Computed values

Formula, Symmetry, Case, Method, Remark, Result
the reaction Ni(CH2CHCH2)(Cp)* → Ni(cyclo[CCHCHCHCH])(CH2CHCH2)* + H* on Ni-terminated δ-Ni2Si(100) (axes b < a < c) precovered with 7.6 H per nm², -, 1.05 nm² cell, harmonic transition-state theory on optB88-vdW//rev-vdW-DF2, "the same calculation in rev-vdW-DF2 missed its lab check on clean surfaces' barriers; the layer rearranges into a higher form than its reference, and a lower one may exist; an adsorbate's ring lies on the surface, and has nearly left its metal; DFT didn't follow the whole path; may be too fast, as any rise to the separated fragments isn't counted", log10 of the forward rate coefficient in s⁻¹ at 200 °C 0.8; log10 of the forward rate coefficient in s⁻¹ at 300 °C 3.0; log10 of the forward rate coefficient in s⁻¹ at 400 °C 4.6
GeCl4 + In(CH3)3 → GeCl3CH3 + In(CH3)2Cl (gas-phase ligand exchange), -, -, PBE0-D3(BJ)//ωB97X-D3(BJ), not checked against measurements, H(TS) − H(separated reactants) at 298 K on the singlet (S = 0) surface 60.2 kJ mol⁻¹
an extra Mo atom in amorphous ZrO2, -, "charge +6, mean over cells' lowest sites", r²SCAN, a learned potential made the glass, q_Bader(Mo) 2.83 e; net spin magnetization 0.0 μB
perovskite cell of 8 SrTiO3 units with 2 of its strontium atoms replaced by lead, -, "one quasi-random cell, stress-free, space group Pm, pseudocubic axes a ≤ b ≤ c, single domain at 0 K and fixed strain", r2SCAN+rVV10 with PBEsol's Born charges and ε∞, "this method missed its lab check; the cell is polar, so this may be a frozen ferroelectric's response; omits the quantum motion that keeps real SrTiO3 non-polar", a-axis relative permittivity between −1 and +1 MV/cm 266; ΔPa at E = 1 MV/cm 23.46 μC cm⁻²; dielectric energy density under a field of 1 MV/cm applied along a 7.12 J/cm³
zinc-blende AlP, F-43m, Cu on Al's site, r2SCAN with HSE06 band edges + a polaron self-interaction correction, this method missed its lab check on levels, "E_ZPL (electron capture, initial charge -1) 0.64 eV; lattice relaxation energy for electron capture by the -1 charge state 0.17 eV; average phonon energy for electron capture in charge state -1 44 meV; lower bound on the HR factor for electron capture at charge -1 3.8; classical barrier for electron capture by multiphonon emission at a center of charge -1 0.34 eV; emission FWHM at room temperature for electron capture in charge state -1 0.24 eV"
"unsaturated bond on a Si atom bonded to three other Si atoms, close to the interface of HfO2 on Si(001)", -, "0.6 Å into the Si from interface 1, the upper (001) face of Si against HfO2, total charge -1, reaction: Si-H + H in a bond of the channel → bare Si + H2", r2SCAN + transition-state theory with a kT/h prefactor, one path at one site in one model; the same calculation in HSE06 missed its lab check, log10 of the zero-point-energy-corrected forward reaction frequency in Hz (s⁻¹) at 125 °C 4.4; log10 of the zero-point-energy-corrected forward reaction frequency in Hz (s⁻¹) at 400 °C 8.1
reaction Mo(CH3NCH2)(N(CH3)2)3* → Mo(N(CH3)2)3* + CH3NCH2* on Si-terminated Mo5Si3(110), -, -, harmonic transition-state theory on rev-vdW-DF2, this method missed its lab check on barriers; further bonds break past the saddle, "log10 of the forward rate coefficient in s⁻¹ at 200 °C 0.4; log10 of the forward rate coefficient in s⁻¹ at 300 °C 2.6; log10 of the forward rate coefficient in s⁻¹ at 400 °C 4.1; log10 of the reverse rate coefficient in s⁻¹ per surface site at 300 °C, for unit coverages of the reacting species -10.5"
atomic I adsorbed on Ni/Si-terminated NiSi(111) precovered with 1.9 (EtCp) per nm², -, 1.54 nm² cell, r2SCAN+rVV10//rev-vdW-DF2, the same calculation in rev-vdW-DF2 missed its lab check on clean surfaces, adsorption energy E_ads (negative = bound) -3.00 eV